Simulation summary

AM05 predicts that Co2IrNi3W2 [#6] has a density of electronic states g(E) within roughly 0.4 eV on either side of the Fermi level of 0.822 states/eV per atom. MS2 gives a cadmium-on-tin substitution in BiSn2Pd9 [#123] (25% Cd substitution) (remark: doubtful: the average over energy may be far from the value at the Fermi level itself, and can even change the other way) a density of electronic states g(E) within roughly 0.4 eV on either side of the Fermi level of 0.464 states/eV per atom. PBEsol gives a neutral aluminum monovacancy in Al2NiTi [#123] (simulation box of 32 atoms) a density of electronic states g(E) within roughly 0.4 eV on either side of the Fermi level of 0.660 states/eV per atom. PBEsol gives a neutral H interstitial in BaAu2GaAl [I-4m2] (25-atom cell) a density of electronic states g(E) within roughly 0.4 eV on either side of the Fermi level of 0.482 states/eV per atom. TASK gives ordered Sn0.25Si0.75 [#6] a density of electronic states g(E) within roughly 0.4 eV on either side of the Fermi level of 0.071 states/eV per atom. HLE17 predicts that a neutral antimony-on-hafnium antisite in Ga3Ti7Hf3Sb3 [#189] (simulation box of 32 atoms) has a density of electronic states g(E) within roughly 0.4 eV on either side of the Fermi level of 0.909 states/eV per atom. vdW-DF3-opt1 gives Al2CuPt2MnTi2 [#115] a density of electronic states g(E) within roughly 0.4 eV on either side of the Fermi level of 0.579 states/eV per atom. PBEsol gives a lanthanum-on-niobium substitution in δ′-NbN [#194] (substitution level 1/18) a density of electronic states g(E) within roughly 0.4 eV on either side of the Fermi level of 0.268 states/eV per atom. HSE06 gives a neutral vanadium-on-gallium antisite in GaFeV2 [#40] (simulation box of 32 atoms) a density of electronic states g(E) within roughly 0.4 eV on either side of the Fermi level of 0.470 states/eV per atom. r2SCAN gives V4Mo2MnFe [Pmm2] (remark: doubtful: the average over energy may be far from the value at the Fermi level itself, and can even change the other way) a density of electronic states g(E) within roughly 0.4 eV on either side of the Fermi level of 0.619 states/eV per atom. PBEsol predicts that VBa2Se3S [#4] has a density of electronic states g(E) within roughly 0.4 eV on either side of the Fermi level of 0.416 states/eV per atom, a spin polarization P close to the Fermi level of 91.09 %, a largest local spin magnetic moment μ_spin of 0.941 μ_B and a ΔE_mix vs. P21/m Ba2VS4 and P21/m Ba2VSe4 of -3.269 meV/atom. optB88-vdW predicts that a tungsten-on-vanadium substitution (site 2 of 2) in InV4C2Sb [#187] (substitution level 1/16) has a density of electronic states g(E) within roughly 0.4 eV on either side of the Fermi level of 0.797 states/eV per atom.